First-principles data

When the reaction Mg-O-H* + ZnEt2 → Mg-O-ZnEt* + C2H6 (next cycle's ligand exchange; following O-H* + MgCp2 → O-Mg(C5H5)* + CpH and then O-Mg(C5H5)* + H2O → O-Mg(OH)* + CpH; the grafted Mg is bonded to two O and one OH of the surface) on α-cristobalite SiO2(101) with 4.9 single silanols per nm² (1.63 nm² cell) is calculated with r2SCAN+rVV10 (remark: other bonds change too; the starting surface has a lower form; charges from the smooth valence density), the Bader charge of the reacting O atom at the transition state is -1.33 e, the Bader charge of the reacting H atom at the transition state is 0.49 e, the Bader charge of the reacting Zn atom at the transition state is 0.93 e and the Bader charge of the reacting C atom at the transition state is -0.38 e.